Computed values

rev-vdW-DF2 predicts that an ordered monolayer of the phosphonic acid C6H6F9O3P (R-PO(OH)2 → RPO3H* + H*, R = 1H,1H,2H,2H-perfluorohexyl, H* on a surface anion) on bare α-Al2O3(0001) (2.04 molecules per nm², 2 per cell) (remark: this kind of calculation missed its lab check; such tilts were far too large; protons moved, so the layer isn't quite the equation's product; includes a rearrangement of the surface) has a tail tilt ⟨θ⟩ from the surface normal of 69 deg.

rev-vdW-DF2 gives an ordered monolayer of the thiol C6H6S (R-SH → RS* + H*, R = phenyl, H* on a surface anion) on bare monoclinic HfO2(001) (3.79 molecules per nm², 2 per cell) (remark: this kind of calculation missed its lab check; such tilts were far too large) a tail tilt ⟨θ⟩ from the surface normal of 48 deg.

rev-vdW-DF2 predicts that an ordered monolayer of the phosphonic acid C18H39O3P (R-PO(OH)2 → RPO3H* + H*, R = octadecyl, H* on a surface anion) on clean (101) facet of anatase-phase TiO2 (3.45 molecules per nm², 2 per cell) (remark: this kind of calculation missed its lab check; such tilts were far too large) has a tail tilt ⟨θ⟩ from the surface normal of 52.5 deg.

rev-vdW-DF2 gives an ordered monolayer of the alkyne C6H10 (R-C≡CH → RCC* + ½ H2, R = butyl) on clean Cu(111) (5.21 molecules per nm², 2 per cell) (remark: this kind of calculation missed its lab check; such tilts were far too large) a tail tilt ⟨θ⟩ from the surface normal of 30 deg.

rev-vdW-DF2 predicts that an ordered monolayer of the carboxylic acid C12H24O2 (R-COOH → RCOO* + H*, R = undecyl, H* on a surface anion) on clean monoclinic WO3(001) (3.69 molecules per nm², 2 per cell) (remark: this kind of calculation missed its lab check; such tilts were far too large; protons moved, so the layer isn't quite the equation's product) has a tail tilt ⟨θ⟩ from the surface normal of 49 deg.

rev-vdW-DF2 predicts that an ordered monolayer of the alkene C6H12 (Si-H* + R-CH=CH2 → Si-CH2CH2R*, R = butyl) on Si(111), with one H on each top Si atom (3.13 molecules per nm², 2 per cell) (remark: this kind of calculation missed its lab check; such tilts were far too large) has a tail tilt ⟨θ⟩ from the surface normal of 58 deg.

rev-vdW-DF2 gives an ordered monolayer of the phosphonic acid C18H39O3P (R-PO(OH)2 → RPO3* + H2, R = octadecyl) on bare Mo(110) (4.09 molecules per nm², 2 per cell) (remark: this kind of calculation missed its lab check; such tilts were far too large) a tail tilt ⟨θ⟩ from the surface normal of 44 deg.

rev-vdW-DF2 predicts that an ordered monolayer of the silanetriol C6H8O3Si (O-H* + R-Si(OH)3 → O-Si(OH)2R* + H2O, R = phenyl) on silanol-terminated (101) alpha-cristobalite SiO2 with 4.9 Q³ Si-OH sites per nm² (4.9 molecules per nm², 2 per cell) (remark: this kind of calculation missed its lab check; such tilts were far too large; the silanes aren't cross-linked; includes a rearrangement of the surface) has a tail tilt ⟨θ⟩ from the surface normal of 15 deg.